| Formula | Space group | Method | Density [g/cm³] | Energy above competing phases [meV/atom] |
|---|---|---|---|---|
| SnZn₂SiP₄ | I4̄ | DFT (r2SCAN) | 4.03 | 9 |